orthorhombic PtRuCl6 (No. 43)
functional: r2SCAN+U
average volume per atom: 23.4 Å³ per atom

triclinic LiSrGaN2 (No. 2)
functional: r2SCAN
clamped-ion permittivity ε∞ computed with the r2SCAN functional: 5.65

LuPaO4 (I41/amd)
functional: r2SCAN
formation enthalpy: -3.98 eV per atom

orthorhombic Ac3AlO6 (No. 36), H at an interstitial site
functional: the study of a defect (r2SCAN, against HSE06's band edges)
defect formation energy at mid-gap under the most favorable growth conditions: 0.36 eV